First-principles data

[DFT (r2SCAN)] Au1 Ti2 (space group I4/mmm, No. 139), point defect V_{Au}⁰, Ti-rich case, periodic cell with 27 atoms: ΔEf = 0.9 eV
[DFT (PBEsol)] Pd3 Te2 (space group R32, No. 155), point defect Pd_{Te}⁰, Pd-rich case, periodic cell with 35 atoms: ΔEf = 2.0 eV
[PET-OMat-S (machine-learned potential)] Br4 Fe1 Mn1 (space group R-3m, No. 166), point defect V_{Br}⁰ (next to 3 Fe), 24-atom host supercell, chemical potentials taken from the elemental phases (remark: doubtful: it includes the strain energy of another functional's geometry): ΔEf = 1.3 eV
[optB88-vdW] Ag2 Pt3 (space group R-3m, No. 166), point defect V_{Pt}⁰ (next to 6 Ag and 6 Pt), Pt-rich case, periodic cell with 35 atoms (remark: doubtful: it includes the strain energy of another functional's geometry): ΔEf = 1.6 eV
[DFT (r2SCAN)] Sc3In2Al3N8 (space group P2/m), neutral In vacancy (site 2 of 2), 32-atom cell, from the pure elements: ΔEf = 5.0 eV
[DFT (r2SCAN)] MgZrGe2O7 (space group C2), neutral O interstitial, 33-atom cell, from the pure elements: ΔEf = 2.4 eV
[DFT (PBEsol)] Hf3Ta2NbN6 (space group P3m1), neutral Hf vacancy (site 2 of 3), 48-atom cell, from the pure elements: ΔEf = 2.7 eV
[OFR2] Mg3 Pt1 Si2 Y3 (space group P-62m, No. 189), point defect Siᵢ⁰, 27-atom host supercell, chemical potentials taken from the elemental phases (remark: doubtful: it includes the strain energy of another functional's geometry): ΔEf = 1.9 eV
[DFT (PBEsol)] ordered In₀.₆Ga₀.₄N (space group R3m, No. 160), point defect Nᵢ⁰, 30-atom host supercell, chemical potentials taken from the elemental phases: ΔEf = 2.9 eV
[PET-OMAD-S (machine-learned potential)] C1 In1 N1 Zr3 (space group P-3m1, No. 164), point defect V_{Zr}⁰ (next to 3 C), 36-atom host supercell, chemical potentials taken from the elemental phases: ΔEf = 5.1 eV
[r2SCAN+D4] Cd2 S7 Zn5 (space group R3m, No. 160), point defect Hᵢ⁰, 42-atom host supercell, chemical potentials taken from the elemental phases (remark: doubtful: it includes the strain energy of another functional's geometry): ΔEf = 2.4 eV
[DFT (PBEsol)] Re4Al11 (space group P-1), neutral Re-on-Al antisite (site 5 of 6), 30-atom cell, Re-rich: ΔEf = 1.4 eV
[vdW-DF2] Ag1 Ru1 Sn4 (space group Fmmm, No. 69), point defect Ag_{Ru}⁰, 24-atom host supercell, chemical potentials taken from the elemental phases (remark: doubtful: it includes the strain energy of another functional's geometry): ΔEf = 1.4 eV
[rSCAN] Al7 As4 Sb3 (space group Cm, No. 8), point defect Sb_{As}⁰ (site 1 of 4), 28-atom host supercell, chemical potentials taken from the elemental phases (remark: doubtful: it includes the strain energy of another functional's geometry): ΔEf = 0.8 eV
[DFT (PBEsol)] rhombohedral lanthanum gallate (space group R-3c, No. 167), point defect La_{Ga}⁰, 30-atom host supercell, chemical potentials taken from the elemental phases: ΔEf = -0.1 eV
[MACE-MPA-0 (machine-learned potential)] Ag5 Cu1 Sn2 (space group Fmm2, No. 42), point defect V_{Ag}⁰ (site 2 of 5), 32-atom host supercell, chemical potentials taken from the elemental phases: ΔEf = 0.4 eV